Calculations on monoclinic GeSi₃ [Cm] (-0.75% uniaxial strain along [100]) with LDA yield an effective mass of electrons of 0.27 mₑ.
Calculations on TiGeSi2O8 [P3m1] (at 10 GPa) with r2SCAN (remark: doubtful) yield an effective mass of electrons of 5.50 mₑ.
With LDA, we obtain for rhombohedral Zn₃Cd₂S₃Se₂ [R3m] (+1.6% biaxial strain in the (0001) plane) an effective mass of electrons of 0.11 mₑ.
With PBE, we obtain for defect chalcopyrite mercury thiogallate (-1% uniaxial strain along [001]) an effective mass of electrons of 0.19 mₑ.
With rev-vdW-DF2, we obtain for MgSnZn2O4 [Cm] (+4.5% uniaxial strain along [001]) an effective mass of electrons of 0.23 mₑ.
Calculations on tetragonal Pb₅STe₄ [I4/mmm] (+3.38% shear strain between [001] and [100]) with PBE yield an effective mass of electrons of 0.17 mₑ.
Calculations on trigonal ScInN₂ [P3m1] with PBEsol yield an effective mass of electrons of 0.20 mₑ.
Calculations on tetragonal HfZrSr₂O₆ [P4mm] with PBE yield an effective mass of electrons of 0.60 mₑ.